DFT results

- face-centered cubic Cu (110) surface, film thickness 3.9 Å: GGA-PBEsol work function 4.53 eV [experiment: work function = 4.5 eV (single crystal, (110) face, angle-resolved photoemission)]
- ThCr2Si2-type Pd₂BaAs₂ (100) surface, film thickness 6.7 Å: GGA-PBE work function 3.67 eV
- RuIr, (0001) film, about 9 Å thick ({0001} on the underlying hexagonal axes), with Ag for the outermost Ir: r²SCAN work function 4.48 eV
- TaHfN₂ (11-20) surface [P-6m2, #187], film thickness 6.0 Å: LDA work function 4.29 eV
- HgBa (110) surface [Pm-3m, #221], film thickness 11.6 Å: r²SCAN work function 2.55 eV
- Al₄RuOs (110) surface [C2/m, #12], film thickness 11.8 Å: r²SCAN work function 4.42 eV
- PtCoFe (100) surface [Imm2, #44], film thickness 6.6 Å: GGA-PBE work function 4.51 eV
- VGeO₄ (010) surface [Cmmm, #65], film thickness 9.7 Å: GGA-PBEsol work function 5.26 eV